Computed values

Sr2Au2Bi (Immm)
functional: r²SCAN+rVV10
principal EFG component Vzz at the Au site: 34.8 ×10²¹ V/m²
ηQ(Au): 0.49